Hf3NiPt2Zn3 in P-62m by r2SCAN -> platinum electric field gradient (Vzz) 30.6 ×10²¹ V/m², platinum electric field gradient (EFG) asymmetry parameter 0.00
FeNi2InN in P4/mmm by r2SCAN with spin–orbit coupling -> magnetocrystalline anisotropy K -0.62 MJ/m³, magnetocrystalline energy -0.22 meV per magnetic atom
NdOs4Sb12 in Im-3, #204, 189Os Mössbauer spectroscopy by r2SCAN -> Os quadrupole coupling constant 10.01 mm/s, osmium electric field gradient (Vzz) 14.1 ×10²¹ V/m², osmium electric field gradient (EFG) asymmetry parameter 0.00
ZnSTe (Te content 56.25%)/Al0.875Ga0.125P0.5625Sb0.4375, strained to InP (110) by HSE06 with spin–orbit coupling (remark: this method failed a lab check: barrier for electrons) -> CBM of Al0.875Ga0.125P0.5625Sb0.4375 relative to ZnS0.4375Te0.5625 0.067 eV
VCoNi6 in Amm2, #38 by r2SCAN with spin–orbit coupling -> magnetocrystalline anisotropy K 0.38 MJ/m³, magnetocrystalline energy 0.068 meV per magnetic atom, magnetocrystalline anisotropy field μ₀H_A 2.2 T, magnetic hardness parameter κ 1.61, theoretical maximum energy product 37 kJ/m³
ordered Hf0.5Zr0.5O2 in Cmmm, #65, point defect Zr(Hf), in the growth limit that most favours this defect by r2SCAN with HSE06 band edges -> defect formation energy at mid-gap 0.06 eV
cubic BaSnO3 in Pm-3m, interstitial Ba by r2SCAN with HSE06 band edges (remark: further charges may be stable) -> ε(+2/+1) − Ev 2.48 eV, Ec − ε(+2/+1) 0.03 eV
FrAt2 in C2/m, #12 by r2SCAN+rVV10 shifted to the HSE06 gap -> direct absorption coefficient at 589 nm 30 per μm
tetragonal NbAs(001)/body-centered cubic Nb(110) interface by r2SCAN+rVV10 (remark: the work of separation and contact potential missed their lab checks) -> interfacial work of separation 3.36 J/m2, contact potential difference Φ(NbAs) − Φ(Nb) -0.25 eV
ZnIn2SnF6 in R-3, #148 by r2SCAN shifted to the HSE06 gap -> V-number 5.1
K6Br5 in C2/m, #12 by HSE06 -> theoretical band gap 0.75 eV
Sm3Rh in Pnma, #62 by r2SCAN -> formation energy from the elements -0.49 eV atom⁻¹
GaSnBiTe in R3m, #160, 119Sn Mössbauer spectroscopy by r2SCAN+rVV10 -> ΔEQ(Sn) 0.32 mm/s, tin electric field gradient (Vzz) -3.84 ×10²¹ V/m²
Ti2IrPt in Cmmm, #65 by r2SCAN -> iridium electric field gradient (Vzz) -11.6 ×10²¹ V/m², iridium electric field gradient (EFG) asymmetry parameter 0.18
Ca2La2MgTi3O12 in P1 by r2SCAN -> effective mass of the electron polaron 3.0 m₀
Y6MnTe2 in P-62m by r2SCAN with spin–orbit coupling -> magnetocrystalline anisotropy K -0.16 MJ/m³, magnetocrystalline energy -0.24 meV per magnetic atom
FeAu in P4/mmm, #123 by r2SCAN with spin–orbit coupling -> magnetocrystalline anisotropy K -0.24 MJ/m³, magnetocrystalline energy -0.045 meV per magnetic atom
tetragonal PbTiO3 in P4mm, on the r2SCAN structure by G₀W₀@PBE -> theoretical band gap 3.39 eV
W3Te2Se4 in P-6m2, #187, p-type carriers by r2SCAN with spin–orbit coupling (remark: The undoped crystal's own electrons and holes change the coefficient by 10 μV/K or more up to 10¹⁸ per cm³ at 600 K and up to 10¹⁹ at 900 K, and the second set's often at heavier doping and lower temperature too. Those values, of which some even have their sign reversed, hang on the gap, and on giving electrons and holes the same relaxation time. r2SCAN usually makes a gap too narrow. HSE06 gives these bands a gap of 0.77 eV) -> peak relaxation-time-normalized power factor at room temperature 2.5 ×10¹⁰ W/(m K² s), peak relaxation-time-normalized power factor at 600 K 9.4 ×10¹⁰ W/(m K² s), peak relaxation-time-normalized power factor at 900 K 18 ×10¹⁰ W/(m K² s)
Cu2AlCrO4 in P-3m1, #164 by r2SCAN -> Weiss temperature -261 K
PtS-type platinum(II) oxide by HSE06 with spin–orbit coupling -> intrinsic thermopower at 600 K with a scattering rate proportional to the density of states 755 uV/K, intrinsic thermopower at 900 K with a scattering rate proportional to the density of states 475 uV/K
FeP3O11 in C2/c, #15 by r2SCAN+U -> root-mean-square displacement of Fe along one axis at 0 K 0.042 angstrom, root-mean-square displacement of P along one axis at 0 K 0.044 angstrom, root-mean-square displacement of O along one axis at 0 K 0.062 angstrom
PbI2 on ZrNI by HSE06 with a spin-orbit shift -> theoretical Eg(ZrNI) 1.168 eV, theoretical Eg(PbI2) 2.450 eV
Ge/Si0.65625Ge0.25Sn0.09375, strained to Ge (001) by HSE06 with spin–orbit coupling (remark: the electron barrier from the first layer into the second missed its lab check) -> CBM of Si0.65625Ge0.25Sn0.09375 relative to Ge -0.303 eV